Crystal	Functional	Remark	Activation energy from the adsorbed reactant [eV]
dissociation step *CH2OH → *CH2 + *OH on the (111) facet of Al3Sc terminated by both Al and Sc	optB88-vdW//rev-vdW-DF2	the same calculation in rev-vdW-DF2 missed its lab check	0.51